Relaxed structures from a DFT study of Cu on Ga's site at the As core of the Lomer edge dislocation in GaAs (F-43m)

They can include metastable forms and reference structures, such as a clean host or a free molecule. Learned potentials proposed many of the starting structures, and made any amorphous part.

The defect in the dipole's cell (As280CuGa279, charge -2), relaxed in r2SCAN:
560
Lattice="19.9079 -20.1493 -2.0116 19.9108 20.1493 1.9971 0 0 16.0337" pbc="T T T"
Ga 19.953 -18.001 -0.007
As 22.049 -16.562 -0.008
As 18.08 -16.504 -0.007
Ga 24.442 -12.277 -0.008
Ga 20.448 -12.245 -0.007
Ga 16.547 -12.145 -0.006
Ga 12.631 -11.986 -0.005
As 26.516 -10.878 -0.007
As 18.534 -10.755 -0.006
As 22.459 -10.808 -0.008
As 10.615 -10.678 -0.004
As 14.638 -10.682 -0.005
Ga 8.632 -6.677 -0.003
Ga 12.599 -6.676 -0.005
Ga 16.502 -6.564 -0.005
Ga 20.378 -6.472 -0.007
Ga 24.407 -6.452 -0.007
Ga 28.545 -6.338 -0.021
Ga 32.508 -6.34 -0.023
As 10.615 -5.365 -0.004
As 6.726 -5.226 -0.003
As 14.505 -5.226 -0.005
As 18.358 -5.038 -0.006
As 22.327 -5.026 -0.006
As 26.381 -4.971 0.003
As 34.67 -4.971 0
Ga 9.399 -1.238 -0.004
Ga 11.833 -1.239 -0.004
Ga 5.554 -0.821 -0.002
Ga 15.677 -0.821 -0.006
Ga 1.54 -0.74 0
Ga 19.692 -0.74 -0.006
Ga 23.732 -0.695 -0.002
Ga 33.242 -0.664 0.046
Ga 37.319 -0.695 -0.007
As 30.527 -4.8 0.097
Ga 27.808 -0.665 0.052
As 19.558 -19.4 1.997
Ga 18.298 -15.093 1.997
Ga 22.263 -15.138 1.996
As 20.334 -13.668 1.997
As 24.351 -13.733 1.995
As 16.476 -13.522 1.999
Ga 18.536 -9.359 1.998
Ga 22.469 -9.358 1.996
Ga 26.525 -9.373 1.994
Ga 30.526 -9.377 1.993
Ga 10.615 -9.336 2
Ga 14.629 -9.336 1.999
As 8.606 -8.02 2.001
As 12.624 -8.019 1.999
As 16.58 -7.935 1.999
As 20.476 -7.899 1.997
As 24.475 -7.922 1.995
As 28.521 -7.854 1.993
Ga 10.615 -4.031 2
Ga 6.844 -3.863 2.001
Ga 14.388 -3.863 1.999
Ga 18.162 -3.623 1.997
Ga 22.138 -3.588 1.996
Ga 26.27 -3.472 1.994
Ga 34.782 -3.473 1.991
Cu 30.533 -3.328 1.994
As 8.792 -2.514 2
As 12.439 -2.515 2
As 5.122 -2.214 2.002
As 16.11 -2.213 1.998
As 20.046 -2.146 1.997
As 24.058 -2.116 1.996
As 28.296 -2.068 1.996
As 32.757 -2.068 1.992
As 36.992 -2.116 1.99
Ga 8.186 1.912 2.002
Ga 13.046 1.913 1.999
Ga 4.058 2.101 2.004
Ga 17.175 2.101 1.997
Ga 21.188 2.148 1.996
Ga 25.118 2.203 1.996
Ga 35.934 2.205 1.99
Ga 28.796 2.661 1.994
Ga 32.257 2.663 1.993
As 10.616 3.11 2.001
As 6.244 3.47 2.002
As 14.988 3.469 1.999
As 19.092 3.587 1.998
As 23.061 3.644 1.996
As 26.772 3.922 1.994
As 34.28 3.924 1.992
As 30.525 4.266 1.993
Ga 8.606 7.728 2.001
Ga 12.628 7.728 2
Ga 16.7 7.872 1.999
Ga 20.694 7.904 1.997
Ga 24.594 8.003 1.995
Ga 28.511 8.163 1.994
As 10.617 9.25 2.002
As 14.626 9.271 2.002
As 18.682 9.341 1.999
As 22.608 9.395 1.996
As 26.503 9.466 1.995
Ga 24.641 13.585 1.995
Ga 16.737 13.696 2.001
Ga 20.764 13.677 1.997
As 18.815 15.123 1.999
As 22.784 15.111 1.996
As 30.525 -4.799 3.891
Ga 27.806 -0.664 3.939
Ga 33.242 -0.664 3.937
Ga 19.951 -18.002 4
As 22.047 -16.562 4
As 18.078 -16.506 4.002
Ga 24.441 -12.277 3.998
Ga 20.447 -12.245 4.001
Ga 16.547 -12.145 4.003
Ga 12.631 -11.985 4.003
As 26.516 -10.877 3.996
As 18.533 -10.755 4.002
As 22.459 -10.808 3.999
As 10.615 -10.678 4.005
As 14.638 -10.682 4.003
Ga 8.632 -6.677 4.005
Ga 12.599 -6.676 4.003
Ga 16.501 -6.564 4.003
Ga 20.378 -6.472 4.001
Ga 24.407 -6.452 3.996
Ga 28.542 -6.338 4.006
Ga 32.509 -6.338 4.005
As 10.615 -5.365 4.004
As 6.726 -5.226 4.005
As 14.505 -5.226 4.004
As 18.358 -5.038 4.001
As 22.327 -5.026 3.998
As 26.38 -4.97 3.986
As 34.67 -4.971 3.982
Ga 9.399 -1.238 4.005
Ga 11.833 -1.239 4.004
Ga 5.554 -0.821 4.006
Ga 15.677 -0.82 4.002
Ga 1.54 -0.739 4.007
Ga 19.691 -0.74 4.001
Ga 23.732 -0.695 3.994
Ga 37.319 -0.695 3.988
As 7.752 0.53 4.006
As 13.479 0.53 4.003
As 3.68 0.697 4.008
As 17.551 0.697 4.001
As 21.582 0.748 4
As 25.617 0.827 3.999
As 35.434 0.828 3.993
As 29.28 1.316 3.995
As 31.772 1.318 3.994
Ga 10.617 4.64 4.005
Ga 6.408 4.915 4.006
Ga 14.826 4.914 4.003
Ga 18.878 5.011 4.002
Ga 22.844 5.055 4.001
Ga 26.68 5.295 3.996
Ga 34.372 5.296 3.995
Ga 30.526 5.565 3.996
As 8.584 6.218 4.005
As 12.649 6.218 4.004
As 16.79 6.415 4.003
As 20.808 6.48 4.001
As 24.666 6.626 3.999
As 28.517 6.83 3.998
As 32.535 6.83 3.997
Ga 14.617 10.776 4.003
Ga 18.673 10.791 4.002
Ga 22.606 10.79 4
Ga 26.513 10.812 3.999
As 16.667 12.227 4.003
As 24.562 12.215 3.999
As 12.622 12.296 4.003
As 20.666 12.25 4.001
Ga 22.98 16.526 4
Ga 19.006 16.562 4.002
As 21.096 18.003 4.001
Ga 30.524 -3.442 5.948
As 19.551 -19.403 6.004
Ga 18.295 -15.095 6.006
Ga 22.261 -15.139 6.004
As 20.332 -13.669 6.005
As 24.349 -13.735 6.002
As 16.475 -13.522 6.007
Ga 18.535 -9.36 6.007
Ga 22.466 -9.36 6.003
Ga 26.514 -9.389 6.004
Ga 30.525 -9.396 6.005
Ga 10.615 -9.336 6.009
Ga 14.628 -9.336 6.007
As 8.606 -8.02 6.01
As 12.624 -8.019 6.008
As 16.579 -7.935 6.007
As 20.475 -7.899 6.005
As 24.473 -7.925 5.999
As 28.513 -7.878 5.995
Ga 10.615 -4.031 6.008
Ga 6.843 -3.863 6.009
Ga 14.389 -3.863 6.008
Ga 18.165 -3.624 6.005
Ga 22.141 -3.592 6.001
Ga 26.242 -3.521 5.988
Ga 34.808 -3.521 5.985
As 8.791 -2.514 6.009
As 12.44 -2.515 6.009
As 5.119 -2.214 6.01
As 16.112 -2.214 6.006
As 20.051 -2.147 6.004
As 24.065 -2.117 5.999
As 36.984 -2.117 5.993
As 28.234 -2.028 5.983
As 32.816 -2.028 5.98
Ga 8.185 1.912 6.01
Ga 13.047 1.912 6.007
Ga 4.056 2.101 6.012
Ga 17.177 2.101 6.005
Ga 21.19 2.147 6.004
Ga 25.122 2.202 5.998
Ga 35.93 2.203 5.992
Ga 28.793 2.663 5.988
Ga 32.259 2.663 5.988
As 10.616 3.109 6.008
As 6.243 3.469 6.01
As 14.989 3.469 6.007
As 19.094 3.586 6.006
As 23.064 3.642 6.006
As 26.771 3.924 6.002
As 34.28 3.925 6
As 30.526 4.265 5.999
Ga 8.606 7.728 6.009
Ga 12.628 7.728 6.008
Ga 16.7 7.872 6.006
Ga 20.695 7.903 6.005
Ga 24.595 8.003 6.003
Ga 28.511 8.163 6.002
As 10.617 9.25 6.006
As 14.626 9.271 6.005
As 18.682 9.34 6.006
As 22.608 9.395 6.004
As 26.503 9.466 6.003
Ga 24.641 13.585 6.003
Ga 16.736 13.696 6.004
Ga 20.764 13.677 6.005
As 18.815 15.124 6.003
As 22.784 15.111 6.004
Ga 19.947 -18.005 8.009
As 22.043 -16.564 8.008
As 18.072 -16.511 8.009
Ga 24.437 -12.283 8.008
Ga 20.446 -12.246 8.009
Ga 16.546 -12.145 8.011
Ga 12.63 -11.986 8.012
As 26.512 -10.887 8.006
As 18.532 -10.755 8.011
As 22.458 -10.809 8.007
As 10.615 -10.678 8.013
As 14.637 -10.682 8.012
Ga 8.632 -6.677 8.014
Ga 12.599 -6.676 8.012
Ga 16.501 -6.564 8.011
Ga 20.376 -6.473 8.009
Ga 24.392 -6.466 8.005
Ga 28.48 -6.389 8.004
Ga 32.57 -6.389 8.002
As 10.615 -5.364 8.013
As 6.726 -5.225 8.014
As 14.505 -5.226 8.012
As 18.358 -5.038 8.01
As 22.325 -5.026 8.007
As 26.367 -4.976 8.002
As 34.683 -4.976 7.998
As 30.525 -4.866 8.007
Ga 9.398 -1.238 8.013
Ga 11.833 -1.239 8.013
Ga 5.551 -0.822 8.014
Ga 15.68 -0.821 8.011
Ga 1.535 -0.742 8.015
Ga 19.697 -0.742 8.009
Ga 23.738 -0.703 8.004
Ga 37.313 -0.703 7.998
Ga 27.828 -0.644 7.989
Ga 33.223 -0.644 7.986
As 7.75 0.529 8.014
As 13.481 0.529 8.011
As 3.676 0.696 8.015
As 17.555 0.696 8.009
As 21.589 0.746 8.008
As 25.627 0.818 8.005
As 35.425 0.819 7.999
As 29.281 1.334 8.003
As 31.77 1.335 8.002
Ga 10.617 4.637 8.013
Ga 6.406 4.913 8.014
Ga 14.827 4.912 8.011
Ga 18.88 5.01 8.009
Ga 22.846 5.053 8.01
Ga 26.681 5.296 8.005
Ga 34.371 5.297 8.003
Ga 30.526 5.563 8.003
As 8.583 6.215 8.012
As 12.65 6.215 8.011
As 16.792 6.414 8.009
As 20.81 6.479 8.01
As 24.666 6.626 8.007
As 28.518 6.83 8.007
As 32.534 6.83 8.005
Ga 14.629 10.76 8.013
Ga 18.676 10.788 8.01
Ga 22.607 10.789 8.008
Ga 26.513 10.812 8.008
As 16.669 12.224 8.007
As 20.667 12.25 8.009
As 24.563 12.215 8.008
As 12.629 12.271 8.005
Ga 22.977 16.525 8.008
Ga 19.002 16.557 8.006
As 21.091 18.002 8.008
As 19.551 -19.403 10.014
Ga 18.295 -15.095 10.013
Ga 22.26 -15.141 10.013
As 20.331 -13.67 10.012
As 24.347 -13.738 10.011
As 16.474 -13.522 10.015
Ga 18.534 -9.36 10.015
Ga 22.463 -9.363 10.012
Ga 26.506 -9.397 10.011
Ga 10.615 -9.335 10.017
Ga 14.628 -9.336 10.016
As 8.606 -8.02 10.018
As 12.624 -8.019 10.016
As 16.579 -7.935 10.016
As 20.474 -7.899 10.014
As 24.47 -7.928 10.012
As 28.511 -7.884 10.01
Ga 10.615 -4.031 10.017
Ga 6.843 -3.863 10.018
Ga 14.389 -3.863 10.016
Ga 18.166 -3.624 10.014
Ga 22.141 -3.595 10.013
Ga 26.236 -3.528 10.011
Ga 34.815 -3.529 10.008
Ga 30.525 -3.386 10.01
As 8.791 -2.513 10.017
As 12.44 -2.515 10.017
As 5.118 -2.215 10.019
As 16.113 -2.214 10.015
As 20.053 -2.148 10.014
As 24.067 -2.118 10.013
As 36.983 -2.118 10.007
As 28.229 -2.026 10.012
As 32.821 -2.026 10.009
Ga 8.183 1.911 10.018
Ga 13.048 1.911 10.015
Ga 4.053 2.099 10.02
Ga 17.179 2.099 10.014
Ga 21.193 2.144 10.013
Ga 25.131 2.196 10.013
Ga 35.921 2.197 10.007
Ga 28.793 2.667 10.011
Ga 32.258 2.667 10.01
As 10.616 3.107 10.016
As 6.24 3.468 10.018
As 14.991 3.467 10.015
As 19.097 3.585 10.013
As 23.069 3.637 10.013
As 26.772 3.926 10.011
As 34.28 3.926 10.009
As 30.526 4.268 10.01
Ga 8.602 7.719 10.018
Ga 12.631 7.719 10.017
Ga 16.705 7.866 10.015
Ga 20.696 7.902 10.013
Ga 24.596 8.003 10.012
Ga 28.512 8.163 10.011
As 10.617 9.238 10.016
As 14.63 9.262 10.015
As 18.684 9.339 10.014
As 22.609 9.394 10.012
As 26.504 9.466 10.012
Ga 24.641 13.585 10.012
Ga 16.75 13.683 10.013
Ga 20.766 13.675 10.013
As 18.817 15.123 10.012
As 22.783 15.111 10.012
Ga 19.951 -18.002 12.019
As 22.046 -16.563 12.017
As 18.077 -16.506 12.017
Ga 24.437 -12.283 12.015
Ga 20.446 -12.247 12.017
Ga 16.546 -12.145 12.02
Ga 12.631 -11.986 12.021
As 26.512 -10.887 12.016
As 18.533 -10.755 12.019
As 22.458 -10.81 12.017
As 10.615 -10.678 12.021
As 14.637 -10.682 12.02
Ga 8.632 -6.677 12.022
Ga 12.599 -6.676 12.02
Ga 16.501 -6.564 12.02
Ga 20.376 -6.474 12.018
Ga 24.392 -6.466 12.018
Ga 28.48 -6.39 12.017
Ga 32.571 -6.39 12.016
As 10.615 -5.364 12.021
As 6.726 -5.225 12.022
As 14.505 -5.226 12.021
As 18.358 -5.038 12.019
As 22.325 -5.026 12.019
As 26.367 -4.976 12.021
As 34.684 -4.976 12.018
As 30.525 -4.866 12.013
Ga 9.398 -1.238 12.021
Ga 11.833 -1.239 12.021
Ga 5.551 -0.821 12.023
Ga 15.68 -0.821 12.02
Ga 1.535 -0.742 12.025
Ga 19.697 -0.742 12.019
Ga 23.738 -0.703 12.021
Ga 37.314 -0.702 12.016
Ga 27.828 -0.645 12.035
Ga 33.223 -0.644 12.032
As 7.75 0.529 12.023
As 13.481 0.529 12.02
As 3.676 0.696 12.025
As 17.555 0.696 12.018
As 21.589 0.746 12.018
As 25.627 0.817 12.021
As 35.425 0.819 12.015
As 29.281 1.334 12.019
As 31.77 1.335 12.018
Ga 10.617 4.634 12.021
Ga 6.404 4.911 12.023
Ga 14.829 4.91 12.019
Ga 18.882 5.008 12.018
Ga 22.847 5.053 12.017
Ga 26.681 5.296 12.017
Ga 34.371 5.296 12.015
Ga 30.526 5.563 12.017
As 8.582 6.211 12.022
As 12.651 6.211 12.02
As 16.794 6.411 12.019
As 20.81 6.479 12.017
As 24.666 6.626 12.016
As 28.518 6.83 12.015
As 32.534 6.83 12.014
Ga 10.617 10.743 12.021
Ga 14.636 10.752 12.02
Ga 18.679 10.785 12.019
Ga 22.608 10.789 12.016
Ga 26.514 10.812 12.016
As 16.672 12.221 12.019
As 20.667 12.25 12.017
As 24.563 12.215 12.016
As 12.631 12.265 12.02
Ga 22.976 16.525 12.017
Ga 19.002 16.554 12.018
As 21.089 18.002 12.017
As 19.558 -19.401 14.023
Ga 18.297 -15.093 14.022
Ga 22.263 -15.138 14.022
As 20.333 -13.668 14.022
As 24.35 -13.734 14.022
As 16.475 -13.522 14.024
Ga 18.535 -9.36 14.023
Ga 22.466 -9.36 14.021
Ga 26.513 -9.389 14.018
Ga 30.525 -9.396 14.014
Ga 10.615 -9.336 14.026
Ga 14.628 -9.336 14.024
As 8.606 -8.02 14.026
As 12.624 -8.019 14.024
As 16.579 -7.935 14.024
As 20.475 -7.899 14.023
As 24.472 -7.925 14.024
As 28.513 -7.878 14.025
Ga 10.615 -4.031 14.026
Ga 6.843 -3.863 14.026
Ga 14.389 -3.863 14.025
Ga 18.165 -3.624 14.023
Ga 22.141 -3.592 14.025
Ga 26.243 -3.521 14.035
Ga 34.81 -3.522 14.031
As 8.791 -2.513 14.026
As 12.44 -2.515 14.025
As 5.119 -2.214 14.028
As 16.112 -2.214 14.024
As 20.051 -2.147 14.024
As 24.066 -2.117 14.026
As 36.985 -2.117 14.02
As 28.234 -2.029 14.041
As 32.817 -2.029 14.037
Ga 8.185 1.911 14.027
Ga 13.047 1.911 14.024
Ga 4.055 2.1 14.029
Ga 17.177 2.1 14.022
Ga 21.19 2.146 14.023
Ga 25.122 2.202 14.028
Ga 35.931 2.203 14.022
Ga 28.793 2.663 14.033
Ga 32.259 2.663 14.032
As 10.616 3.107 14.026
As 6.242 3.468 14.027
As 14.99 3.468 14.024
As 19.095 3.586 14.023
As 23.064 3.641 14.021
As 26.772 3.924 14.02
As 34.28 3.925 14.018
As 30.526 4.265 14.021
Ga 8.602 7.719 14.025
Ga 12.631 7.719 14.024
Ga 16.705 7.866 14.023
Ga 20.696 7.902 14.021
Ga 24.595 8.003 14.02
Ga 28.511 8.163 14.02
As 10.617 9.238 14.026
As 14.63 9.262 14.025
As 18.684 9.339 14.024
As 22.609 9.394 14.02
As 26.504 9.466 14.02
Ga 24.641 13.585 14.02
Ga 16.751 13.683 14.026
Ga 20.766 13.675 14.022
As 18.817 15.123 14.024
As 22.783 15.111 14.021
Ga 30.524 -3.445 14.073
As 7.752 0.53 16.032
As 13.479 0.53 16.029
As 3.68 0.697 16.033
As 17.551 0.697 16.027
As 21.582 0.748 16.026
As 25.618 0.826 16.027
As 35.434 0.828 16.02
As 29.281 1.316 16.027
As 31.773 1.319 16.026
Ga 10.617 4.638 16.03
Ga 6.407 4.913 16.032
Ga 14.827 4.913 16.028
Ga 18.879 5.011 16.027
Ga 22.844 5.055 16.026
Ga 26.68 5.295 16.026
Ga 34.372 5.296 16.023
Ga 30.526 5.565 16.024
As 8.583 6.216 16.032
As 12.65 6.215 16.03
As 16.791 6.414 16.029
As 20.808 6.48 16.026
As 24.666 6.626 16.024
As 28.517 6.83 16.024
As 32.535 6.83 16.022
Ga 14.629 10.759 16.027
Ga 18.676 10.788 16.028
Ga 22.607 10.789 16.025
Ga 26.513 10.812 16.024
As 16.67 12.224 16.031
As 20.667 12.25 16.026
As 24.563 12.215 16.024
As 12.629 12.27 16.035
Ga 22.978 16.525 16.026
Ga 19.002 16.557 16.03
As 21.091 18.002 16.027
